Simulation summary

Formula; Case; Theory; Remark; Computed mean energy of the third-lowest impurity band in the gap (above the valence band edge) [eV]; Computed bottom of the third-lowest impurity band in the gap (above the valence band edge) [eV]; Computed top of the third-lowest impurity band in the gap (above the valence band edge) [eV]; Filling of the third-lowest impurity band in the gap [%]; Share on I of the third-lowest impurity band in the gap [%]; Share on I's neighbors of the third-lowest impurity band in the gap [%]
monoclinic β polymorph of Ga2O3 (C2/m) with O-site I doping (site fraction 5.56%, dopant density 3.2×10²¹/cm³); periodic neutral dopants, site beside 3 Ga (1 of them tetrahedral), r2SCAN lattice of the undoped material, SOC not included; r²SCAN; "not checked against measurements; the valence band edge is ill-defined"; 0.99; 0.83; 1.16; 100; 44; 4